Calculated properties

At the optB88-vdW//rev-vdW-DF2 level, NiI<sub>2</sub>(a) → NiI(a) + I(a) on the Si-terminated (111) face of NiSi<sub>2</sub> (remark: the same calculation in rev-vdW-DF2 missed its lab check) shows a reaction barrier measured from the adsorbed reactant of 0.22 eV.

According to r2SCAN ΔSCF on r2SCAN+rVV10 geometries, a C atom (in C6H15O3Si; bonded to H, O and C, and to Si of the surface) of reacted Si(OEt)4 (split into C6H15O3Si (on Si) and C2H5O (on Si)) on bare Si(100) in the p(2×2) buckled-dimer reconstruction (coverage 0.85 per nm²) (remark: not checked against measurements; other products may be lower) has a core-level C 1s binding-energy shift (relative to C bonded to 2 H, O and C in gaseous Si(OEt)4) of -0.78 eV, an initial-state part of the C 1s shift (relative to C bonded to 2 H, O and C in gaseous Si(OEt)4) of 1.64 eV and a final-state (screening) part of the C 1s shift (relative to C bonded to 2 H, O and C in gaseous Si(OEt)4) of -2.42 eV.

At the PBEsol + transition-state theory with r2SCAN vibrations level, the Ni adatom on Ni/Si-terminated δ-Ni2Si(001) (ideal cut, lowest-energy termination) (remark: the same calculation in r2SCAN missed its lab check on pure metals' adatoms; this ideal face wouldn't be stable in equilibrium) shows a log10[D<sub>d</sub> (cm²/s)] across [010] at T = 300 °C of -12.1.

According to ωB97X-D3(BJ), the transition state for conversion of SiH<sub>3</sub>N(CH<sub>3</sub>)<sub>2</sub> and HI into SiH<sub>3</sub>I and HN(CH<sub>3</sub>)<sub>2</sub> by homogeneous vapor-phase protonolysis (singlet path, step 2 of 2) has a Si–N distance (bond broken in the reaction) of 1.98 angstrom, a silicon-nitrogen bond order from Mayer analysis for the bond that the reaction breaks of 0.66, a H–I distance (bond broken in the reaction) of 2.56 angstrom, a hydrogen-iodine bond order from Mayer analysis for the bond that the reaction breaks of 0.08, a Si-I internuclear distance for the bond formed in going from reactants to products of 2.73 angstrom and a bond order (Mayer) of the Si–I bond formed on going from reactants to products of 0.72.

According to r2SCAN+rVV10, tetrakis(dimethylamido)zirconium adsorbed on a full inhibitor layer of acetic acid (bound by AcOH + OH* → C2H3O2* + H2O; 3.4 per nm²), less one molecule per cell, on amorphous SiO<sub>2</sub> surface with an OH density of 4.1 nm⁻² (1.45 nm² cell) (remark: one patch of a glass that a learned potential made; the slab has a lower form) has a nearest-neighbor distance from the molecule's Zr to inhibitor O of 2.38 angstrom, a precursor Zr height above the top non-hydrogen atom of the undisturbed layer of 0.3 angstrom and a Q<sub>Bader</sub>(adsorbate) of 0.06 e.

According to r2SCAN+rVV10, the reaction CH3* → CH3(g) (desorption of a radical) at a surface Ga atom on otherwise adsorbate-free GaAs(110) surface (a neighbouring As bears nothing, 1.35 nm² cell) (remark: not checked against measurements) has a desorption energy, ΔE<sub>des</sub> of 1.35 eV.

At the r2SCAN+rVV10 level, an isolated slab with 6 metal-atom layers built from bulk antipolar Pbca Hf<sub>0.5</sub>Zr<sub>0.5</sub>O<sub>2</sub> in the (010) orientation (indexed on a 10.0 × 5.2 × 5.1 Å cell, Hf and Zr in alternate planes, with 2 H2O taken up on each face per 51 Å² cell) (remark: not checked against measurements; sensitive to the arrangement of H) shows an out-of-plane distance between metal-ion layers 1 and 2, numbered from the termination with the higher vacuum level of 2.568 angstrom, an out-of-plane distance between metal-ion layers 2 and 3, numbered from the termination with the higher vacuum level of 2.633 angstrom, an out-of-plane distance between metal-ion layers 3 and 4, numbered from the termination with the higher vacuum level of 2.615 angstrom, an out-of-plane distance between metal-ion layers 4 and 5, numbered from the termination with the higher vacuum level of 2.631 angstrom and an out-of-plane distance between metal-ion layers 5 and 6, numbered from the termination with the higher vacuum level of 2.579 angstrom.

At the DD-r2SCAN level, a V<sub>Zr</sub> center in monoclinic ZrO<sub>2</sub> (net spin 0 μB at charge -2 and 1 μB at charge -3, in a metastable form at charge -2) (remark: one charge is never the lowest (negative U); a lower electronic state was found; such values missed their lab check) shows a reorganization energy in charge state -2, from the optimized geometry of charge state -3 of 2.51 eV and a reorganization energy in charge state -3, from the optimized geometry of charge state -2 of 4.35 eV.

According to optB88-vdW//r2SCAN+rVV10, the reaction MoCl5 → MoCl4* + Cl* at a full inhibitor layer of p-toluidine (bound by toluidine → C7H8N* + ½ H2; 2.0 per nm²), less one molecule per cell, on clean W(110) surface (1.48 nm² cell) (remark: not checked against measurements; from a constrained structure, not a true saddle) has an apparent barrier (transition state vs. separated reactants) of -6.88 eV, an activation barrier relative to the adsorbed state of 0.15 eV and a shift of the transition-state energy by the inhibitor, inhibited less uninhibited surface, each at its best site of -0.89 eV.

At the ωB97M-V//ωB97X-D3(BJ) level, the dissociative attachment of a free electron to SOF (gas phase, products SO⁻ and F) (remark: not checked against measurements) shows a thermochemical threshold E<sub>th</sub>(0 K) of 2.59 eV.

According to HSE06, a S<sub>O</sub> center in InGaZnO<sub>4</sub> [No. 10] (with its cations ordered, on the O site with 1 Ga + 3 In neighbours at a mean 2.15 Å, net spin 1 μB at charge +1 and 0 μB at charge 0, in a metastable form at charge +1) (remark: one charge is never the lowest (negative U); such energies were too low in their lab check) has a vertical emission energy for radiative electron capture at charge state +1 of 1.50 eV and an E<sub>abs</sub> for hole photoemission to the valence band from q = +1 (vertical) of 1.52 eV.

According to r2SCAN, S on C's site in 3C-SiC [F-43m] (in its lowest form at each charge) (remark: not checked against measurements) has a principal value of the isotropic elastic dipole tensor, P, for q = +2 and E<sub>F</sub> = E<sub>VBM</sub> (positive = expansive) of 13.9 eV.

According to r2SCAN, an O atom (bonded to 2 In and 2 Zn at 1.95 to 2.24 Å) in amorphous InGaZnO_x (In/Ga/Zn molar ratio 4/2/3) (defect-free, quenched sample 2) (remark: such values missed their lab check; a learned potential made the glass) has a ¹⁷O quadrupole coupling constant (C_Q) of 1.46 MHz and an asymmetry parameter η of the electric field gradient tensor of 0.66.

At the RPBE//r2SCAN+rVV10 level, the etch step (*Ge)2(*GeF)SiF + HF(g) → (*Ge)(*GeF)SiF2 + *GeH (HF breaking the Si-Ge back bond) on (100)-oriented Si<sub>0.5</sub>Ge<sub>0.5</sub> with a 2×1 surface whose dimer atoms each carry one F (at the Si that starts bonded to F at 1.59, Ge at 2.38, Ge at 2.38 and Ge at 2.46 Å, whose 2.38 Å bond breaks, 1.22 nm² cell) (remark: not checked against measurements; one random arrangement of the alloy) shows an E<sub>ads</sub> of the reactant (negative if bound) of -0.12 eV and a reaction energy from separated reactants to product of -0.29 eV.

At the HSE06+rVV10 on r2SCAN+rVV10 geometries level, one tin atom on an unsupported 1T-SnS<sub>2</sub> monolayer with two sulfur vacancies, one on each side, at the closest possible distance (remark: the same calculation in r2SCAN+rVV10 missed its lab check) shows a binding strength at the deepest site, measured from the isolated atom (positive if bound) of 3.67 eV, an E<sub>TS</sub> − E<sub>free</sub> atom for penetration through the sheet of -1.58 eV, an energy at the most stable site relative to an adatom on the pristine sheet of -1.39 eV and an energy at the top of the pass-through path measured from the adatom state on the pristine monolayer of 0.70 eV.

At the rev-vdW-DF2//r2SCAN+rVV10 level, the reaction MoCl5 → MoCl4* + Cl* at a full inhibitor layer of bis(dimethylamino)dimethylsilane (bound by SiMe2(NMe2)2 → SiC6H17N2* + ½ H2; 2.0 per nm²) on bare Mo(110) (1.54 nm² cell) (remark: not checked against measurements; other bonds change too; the inhibitors move aside, over an unknown barrier) shows an E(adsorbed products) − E(separated reactants) of -5.94 eV.

At the r2SCAN level, a Ga atom (bonded to 4 O; 3.41 Å from the defect) at interstitial H (charge -1; as a hydroxyl; nearest metals Ga at 2.3 Å, Ga at 2.5 Å, In at 2.7 Å, Ga at 2.9 Å and In at 3.1 Å) in a-InGaO (In:Ga = 1:2) (remark: such values missed their lab check; a learned potential made the glass; metals trap two of the electrons, and in HSE06 such forms are almost never as stable as charge +1) shows a ⁷¹Ga C_Q of 13.6 MHz and an asymmetry parameter η of the electric field gradient tensor of 0.38.

According to rev-vdW-DF2, the Ti(NH<sub>2</sub>)* → Ti* + NH<sub>2</sub>* step on nitrogen/titanium-terminated TiN(100) has a d(Ti–N) at the transition state for the bond being cleaved of 4.30 angstrom, a magnitude of the TS imaginary frequency with the slab atoms held fixed of 89 1/cm, a net Bader charge of the adsorbate at the transition state of 0.17 e and a ΔE<sub>ZPE</sub>‡ for the forward reaction of -0.01 eV.

At the a mean-field microkinetic model on rev-vdW-DF2 (worse than guessing on published processes) level, thermal ALD of Ru on Ru(0001) from Ru(C2H5)Cp(CO)2, then O2, then H2 (doses: 10 Pa for 2 s then 100 Pa for 10 s then 100 Pa for 10 s, with 5 s purges) (remark: this model missed its lab check; the model has no sink for the precursor's carbon, so any that stays limits growth; no sign that the precursor is stable; rests on which adsorbates are assumed to crowd each other; the precursor may go on decomposing, so the real window may end far lower; the film may be impure) shows an upper edge of the ALD window within the scanned range of 50 to 400 °C of 400 °C.

At the HSE06 level, Nb on Hf's site in monoclinic HfO2 [P21/c] (charge +1) shows a Nb self-force constant along the softest principal axis of 29.1 eV/Å², an intermediate principal value of the onsite force-constant tensor Φ<sub>ii</sub> of the niobium atom of 29.4 eV/Å² and a Nb self-force constant along the stiffest principal axis of 30.8 eV/Å².

At the r2SCAN with semicore states level, an O atom (bonded to 3 In and 1 Zn at 2.01 to 2.32 Å) in amorphous In-Ga-Zn oxide (In:Ga:Zn = 5:1:3) (defect-free, quenched sample 2) (remark: such values missed their lab check; a learned potential made the glass) shows a ¹⁷O quadrupole coupling constant (C_Q) of -1.28 MHz.

At the r2SCAN+rVV10 level, a short-circuited CoAl/PbTiO<sub>3</sub>/CoAl (001) heterostructure with Co-terminated CoAl and with PbTiO<sub>3</sub> in the tetragonal P4mm phase (17 cation planes thick, ending in TiO2, CsCl-type CoAl strained to fit the film, abrupt single-domain model, at the interface that the polarization points away from) (remark: not checked against measurements) shows a number of contacts per unit area between film O and electrode Co atoms of 13.3 per nm², a shortest contact distance between film O and electrode Co atoms of 1.85 angstrom, a mean separation of film O and electrode Co atoms in contact across the interface of 1.85 angstrom, a number of contacts per unit area between film Ti and electrode Co atoms of 26.6 per nm², a shortest contact distance between film Ti and electrode Co atoms of 2.88 angstrom and a mean separation of film Ti and electrode Co atoms in contact across the interface of 2.88 angstrom.

At the PBEsol ΔSCF on HSE06 geometries level, an O atom (bonded to 1 Ga at 1.97 Å, 1 Zn at 2.09 Å and 2 In at 2.11 to 2.45 Å; 1.2 Å from the defect's centre; 6.8 Å into the amorphous InGaZnO4 from the interface) at an O vacancy (charge +2; 6.4 Å into the amorphous InGaZnO4 from the interface) in a stack of amorphous InGaZnO<sub>4</sub> with an amorphous Al<sub>2</sub>O<sub>3</sub> overlayer (remark: atoms' shifts narrowly missed their lab check; one small model of the interface; includes a wider rearrangement of the stack; atoms move off their sites; the defect has rebonded away from its first site) shows a ΔBE(O 1s) vs. the interior mean of defect-free amorphous InGaZnO<sub>4</sub> of 0.88 eV, an oxygen 1s chemical shift excluding final-state screening, referred to the average photoemission line inside the amorphous InGaZnO<sub>4</sub> film without the defect of 1.03 eV and a screening contribution to the O 1s binding-energy shift with respect to the average inside the a-InGaZnO<sub>4</sub> without the defect of -0.15 eV.

According to PBEsol on HSE06 geometries, the V<sub>N</sub>-O<sub>N</sub> associate in β-Si<sub>3</sub>N<sub>4</sub> (charge -1, spin 1/2, on the N site with 3 Si at a mean 1.73 Å and the N site with 3 Si at a mean 1.74 Å, about Cs symmetry, nucleus: Si with 2 N at 1.90 to 1.91 Å and 2 Si at 2.33 Å, with the most spin) has a net unpaired spin inside the atomic Voronoi polyhedron of 0.559 electrons.